DFT results

Ga3AlP2Sb2 in R3m / r2SCAN+SOC / formation energy from the elements -0.31 eV/atom
VCu$_2$ in Cmcm, no. 63 / GGA-PBEsol / crystallographic density D$_x$ 8.267 g/cm^3 / mean nearest-neighbour (NN) spacing 2.502 Å / a-axis length 7.578 Å / lattice constant b 4.519 Å / c lattice constant 4.177 Å / average Cu-site bond length (10 nearest neighbors) 2.555 Å
Ta$_5$Pt in Cmmm, no. 65 / GGA-PBEsol / formation energy from the elements -0.24 eV/atom
CaCuTeF in P4/nmm, no. 129, (001)-plane biaxial strain: -0.75% / PBEsol+SOC / total energy per atom referenced to zero strain 0.628 meV atom⁻¹ / average of the two in-plane principal stresses (tension taken as positive) -0.742 GPa
Ba$_3$PCl$_3$ in Pm-3m, no. 221 / GGA-PBEsol / second-order elastic constant C$_{44}$ 11.14 GPa / Voigt-Reuss-Hill Poisson ratio ν$_{VRH}$ 0.267 / isotropic aggregate V$_P$ 3.938 km/s / aggregate shear-wave velocity V$_S$ 2.220 km/s / Debye temperature derived from elastic moduli 222.7 K
BaLaTe$_2$ in R-3m, no. 166, +2% biaxial (0001) strain at constant perpendicular cell length / r²SCAN (remark: without LO-TO splitting) / ω$_{max}$(Γ) 125 cm⁻¹
CsRb$_2$At$_3$ in P-3m1, no. 164 / LDA / minimum optical phonon frequency ω$_{min}$ at the Γ point (imaginary modes negative) 35.08 cm⁻¹
TiMoS3Se in P3m1 / HSE06+D3(BJ) / average volume per atom 17.8 Å³ per atom
NaLiAgBi in F-43m / HSE / calculated electronic band gap 0.00 eV
HfCuGa in P-6m2, no. 187 / HSE / average volume per atom 16.3 Å³ per atom
Ta$_2$Sn in I4/mmm, no. 139 / r²SCAN (remark: without LO-TO splitting) / ω$_{max}$(Γ) 197 cm⁻¹
ordered Mg$_{0.6}$Hg$_{0.4}$Te in R3m, no. 160 / r²SCAN / crystallographic density D$_x$ 5.359 g/cm^3 / mean nearest-neighbour (NN) spacing 2.810 Å / a-axis length 4.614 Å / c lattice constant 56.07 Å / average Mg-site bond length (4 nearest neighbors) 2.804 Å
SrPt$_3$Ga$_4$ in P4/mmm, no. 123 / HSE / calculated electronic band gap 0.00 eV
Al$_2$S$_2$Se in Imm2, no. 44 / GGA-PBEsol / average volume per atom 22.2 Å³ per atom
HfZrIn in P4/nmm, no. 129 / r²SCAN / minimum optical phonon frequency ω$_{min}$ at the Γ point (imaginary modes negative) 72.35 cm⁻¹
La$_2$MnO$_2$ in I4/mmm, no. 139 / PET-OMat-S (machine-learned potential) (remark: not the ground state; doubtful: it relaxed to a cell whose proportions differ from the given one's by over 8%) / average volume per atom 24.5 Å³ per atom
ordered Ge$_{0.5}$Si$_{2.5}$C in Pmm2, no. 25 / HISS (remark: doubtful) / calculated electronic band gap 0.47 eV
Fe$_3$NiB$_2$ in Fmm2, no. 42 / r²SCAN / a-axis length 4.198 Å / lattice constant b 7.153 Å / c lattice constant 7.189 Å / crystallographic density D$_x$ 7.625 g/cm^3 / mean nearest-neighbour (NN) spacing 2.141 Å
Hf4AsC2S in P-6m2 / GGA-PBEsol / formation energy from the elements -1.24 eV/atom
BeTa in Cmcm, no. 63, in the BeZr lattice / HSE / DOS within ~0.2 eV of E$_F$ 0.538 states/eV per atom / ⟨v$_F$⟩ 5.740 10⁵ m/s
BaSrInRh$_3$O$_8$ in R3m, no. 160 / r²SCAN (remark: doubtful: the cell and its end members may not have kept one structure) / E$_{mix}$ (ref. Sr$_2$InRh$_3$O$_8$ and Ba$_2$InRh$_3$O$_8$, both R3m) 10.62 meV atom⁻¹
La$_2$AsTe in R-3m, no. 166 / LDA (remark: without LO-TO splitting) / ω$_{max}$(Γ) 178 cm⁻¹
Hf$_2$WAu in P4/mmm, no. 123 / vdW-DF3-opt2 / minimum optical phonon frequency ω$_{min}$ at the Γ point (imaginary modes negative) 93.54 cm⁻¹
Cd$_2$Zn$_2$SSe$_3$ in Amm2, no. 38 / AK13 / orientationally averaged electronic relative permittivity ε$_r$,∞ 5.352 / n$_∞$ (orientational average) 2.313